{"compound": "La_Cu substitutional defect in amorphous Cu50Ta50", "system": "avg. over sites", "method": "PBEsol on r²SCAN geometries", "remark": "not checked against measurements; a learned potential made the glass; some hops differ from the host atom's; only 2 sites gave a value; sites were chosen for an easy hop of the host's atom", "binding energy to a neighbouring Cu vacancy (positive if they attract) [eV]": 1.08}